Computed values

Formula, Symmetry, System, Functional, Remark, Result
Sr2MnO2Cl2, I4/mmm, -0.8% uniaxial strain along [001], DFT-PBEsol, -, "density of states within about 0.2 eV of the Fermi level 0.323 states/eV per atom; spin polarisation near the Fermi level -71.88 %; largest spin moment on one atom 3.486 μB; energy relative to the unstrained cell 0.253 meV/atom; uniaxial stress, positive in tension -0.559 GPa"
Li2SrBr4, C2/m, -, hybrid DFT (HSE06), -, calculated band gap 5.82 eV
CdHg2Zn2S5, Imm2, -, PET-OMAD-S (machine-learned potential), -, bulk modulus 65 GPa
CPTa4, C2/m, -, hybrid DFT (HSE06), -, calculated band gap 0.00 eV
Na4SSe3, P3m1, -, DFT (r2SCAN), -, calculated smallest direct gap 0.982 eV
AlInN4Sc2, R-3m, -, DFT (r2SCAN), -, mean electron effective mass 0.55 m_e
As2In2KORb, Cm, -, DFT (r2SCAN), doubtful, hole mass (harmonic mean over directions) 0.391 m_e
TaNbMo3, R3m, -, DFT-PBEsol, without LO-TO splitting, highest zone-center phonon frequency 244 cm-1
Al3InN4, P3m1, "biaxial ε∥ = +2.4%, (0001) plane", WC, -, "energy relative to the unstrained cell 14.78 meV/atom; mean in-plane stress, positive in tension 8.017 GPa"
SeSn3Te3Zn, Amm2, -, PET-MAD-S 1.6 (machine-learned potential), -, elastic Debye temperature 169.0 K
GeSbTe3, R3m, -, vdW-DF3-opt1, -, volume 29.5 Å³/atom
BaFeO3, Pm-3m, "biaxial ε∥ = -0.75%, (001) plane", LDA+U, -, "density of states within about 0.2 eV of the Fermi level 0.173 states/eV per atom; spin polarisation near the Fermi level 65.16 %; largest spin moment on one atom 3.621 μB; energy relative to the unstrained cell 1.348 meV/atom; mean in-plane stress, positive in tension -2.227 GPa"